Computed values

Calculations on Ta2Ir [I4/mmm] with PET-OMat-S (machine-learned potential) yield a shear modulus (VRH average) of 34.37 GPa, a polycrystalline Young's modulus (Hill) of 97.96 GPa, an elastic stiffness coefficient c<sub>11</sub> of 308.9 GPa, an elastic stiffness coefficient c<sub>12</sub> of 136.9 GPa, an elastic stiffness coefficient c<sub>13</sub> of 192.4 GPa and an elastic stiffness coefficient c<sub>33</sub> of 313.8 GPa. With GGA-PBEsol, we obtain for La<sub>3</sub>Mg<sub>3</sub>NiPd<sub>2</sub> [P-62m, hexagonal] a volume of 22.6 A^3/atom.